Compound & Symmetry & Functional & net magnetization [μB/atom] \\
\hline
triclinic NaSr$_{2}$Au$_{4}$ & P$\bar{1}$ & r²SCAN & 0.00 \\
YAl3N4 & Cm & HSE & 0.00 \\